DFT results

Within a collision-limit estimate on ωB97M(2)//PBE0-D3(BJ), the gas-phase reaction Ti(nBu)(NMe2)3 → Ti(NMe2)3 + nBu (remark: not checked against measurements) is found to have a log₁₀ of the upper-bound high-pressure-limit rate coefficient in s⁻¹ at 200 °C of -9.0, a log₁₀ of the upper-bound high-pressure-limit rate coefficient in s⁻¹ at 300 °C of -3.9 and a log₁₀ of the upper-bound high-pressure-limit rate coefficient in s⁻¹ at 400 °C of -0.3. Within a collision-limit estimate on r2SCAN-D4//PBE0-D3(BJ), the gas-phase reaction VCl3(NHMe) → VCl3 + NHMe (remark: not checked against measurements) is found to have a log₁₀ of the upper-bound high-pressure-limit rate coefficient in s⁻¹ at 200 °C of -13.6, a log₁₀ of the upper-bound high-pressure-limit rate coefficient in s⁻¹ at 300 °C of -7.9 and a log₁₀ of the upper-bound high-pressure-limit rate coefficient in s⁻¹ at 400 °C of -4.0. the gas-phase reaction Mo(OiPr)4 → Mo(OiPr)3 + OiPr was studied in a collision-limit estimate on ωB97M(2)//PBE0-D3(BJ) (remark: not checked against measurements; a ground state's spin is unsure), where its log₁₀ of the upper-bound high-pressure-limit rate coefficient in s⁻¹ at 200 °C equals -16.9, its log₁₀ of the upper-bound high-pressure-limit rate coefficient in s⁻¹ at 300 °C equals -10.3 and its log₁₀ of the upper-bound high-pressure-limit rate coefficient in s⁻¹ at 400 °C equals -5.7. the gas-phase reaction InMe2(hfac) → InMe2 + hfac (hfac: hexafluoroacetylacetonato) was studied in a collision-limit estimate on CCSD(T)//PBE0-D3(BJ) (remark: not checked against measurements), where its log₁₀ of the upper-bound high-pressure-limit rate coefficient in s⁻¹ at 200 °C equals -27.1, its log₁₀ of the upper-bound high-pressure-limit rate coefficient in s⁻¹ at 300 °C equals -18.8 and its log₁₀ of the upper-bound high-pressure-limit rate coefficient in s⁻¹ at 400 °C equals -13.0. the gas-phase reaction ZrCl4(NMe3) → ZrCl4 + NMe3 was studied in a collision-limit estimate on CCSD(T)//PBE0-D3(BJ) (remark: not checked against measurements), where its log₁₀ of the upper-bound high-pressure-limit rate coefficient in s⁻¹ at 200 °C equals 6.9, its log₁₀ of the upper-bound high-pressure-limit rate coefficient in s⁻¹ at 300 °C equals 8.9 and its log₁₀ of the upper-bound high-pressure-limit rate coefficient in s⁻¹ at 400 °C equals 10.3. Within a collision-limit estimate on ωB97M(2)//PBE0-D3(BJ), the gas-phase reaction MoCl(NMe2)4 → Mo(NMe2)4 + Cl (remark: not checked against measurements; the functionals disagree widely) is found to have a log₁₀ of the upper-bound high-pressure-limit rate coefficient in s⁻¹ at 200 °C of -16.4, a log₁₀ of the upper-bound high-pressure-limit rate coefficient in s⁻¹ at 300 °C of -10.9 and a log₁₀ of the upper-bound high-pressure-limit rate coefficient in s⁻¹ at 400 °C of -7.0. the gas-phase reaction SiMe3(SiH3) → SiMe3 + SiH3 was studied in a collision-limit estimate on ωB97M-V//PBE0-D3(BJ) (remark: not checked against measurements), where its log₁₀ of the upper-bound high-pressure-limit rate coefficient in s⁻¹ at 200 °C equals -18.3, its log₁₀ of the upper-bound high-pressure-limit rate coefficient in s⁻¹ at 300 °C equals -11.9 and its log₁₀ of the upper-bound high-pressure-limit rate coefficient in s⁻¹ at 400 °C equals -7.5. the gas-phase reaction BMe2(NH2) → BMe(NH2) + Me was studied in a collision-limit estimate on CCSD(T)//PBE0-D3(BJ) (remark: not checked against measurements), where its log₁₀ of the upper-bound high-pressure-limit rate coefficient in s⁻¹ at 200 °C equals -28.7, its log₁₀ of the upper-bound high-pressure-limit rate coefficient in s⁻¹ at 300 °C equals -20.4 and its log₁₀ of the upper-bound high-pressure-limit rate coefficient in s⁻¹ at 400 °C equals -14.6. the gas-phase reaction Hf(OH) → Hf + OH was studied in a collision-limit estimate on ωB97M-V//PBE0-D3(BJ) (remark: not checked against measurements; spin-orbit coupling is treated only roughly), where its log₁₀ of the upper-bound high-pressure-limit rate coefficient in s⁻¹ at 200 °C equals -42.7, its log₁₀ of the upper-bound high-pressure-limit rate coefficient in s⁻¹ at 300 °C equals -32.5 and its log₁₀ of the upper-bound high-pressure-limit rate coefficient in s⁻¹ at 400 °C equals -25.4. Within a collision-limit estimate on PBE0-D3(BJ), the gas-phase reaction [Mg(SMe)2]2 → 2 Mg(SMe)2 (remark: not checked against measurements) is found to have a log₁₀ of the upper-bound high-pressure-limit rate coefficient in s⁻¹ at 200 °C of -4.5, a log₁₀ of the upper-bound high-pressure-limit rate coefficient in s⁻¹ at 300 °C of -0.3 and a log₁₀ of the upper-bound high-pressure-limit rate coefficient in s⁻¹ at 400 °C of 2.5. the gas-phase reaction SnH2(C2H4) → SnH2 + C2H4 was studied in a collision-limit estimate on ωB97M-V//PBE0-D3(BJ) (remark: not checked against measurements), where its log₁₀ of the upper-bound high-pressure-limit rate coefficient in s⁻¹ at 200 °C equals 11.2, its log₁₀ of the upper-bound high-pressure-limit rate coefficient in s⁻¹ at 300 °C equals 12.2 and its log₁₀ of the upper-bound high-pressure-limit rate coefficient in s⁻¹ at 400 °C equals 12.8. Within a collision-limit estimate on CCSD(T)//PBE0-D3(BJ), the gas-phase reaction TiF4(OH2) → TiF4 + H2O (remark: not checked against measurements) is found to have a log₁₀ of the upper-bound high-pressure-limit rate coefficient in s⁻¹ at 200 °C of 10.6, a log₁₀ of the upper-bound high-pressure-limit rate coefficient in s⁻¹ at 300 °C of 11.5 and a log₁₀ of the upper-bound high-pressure-limit rate coefficient in s⁻¹ at 400 °C of 12.2.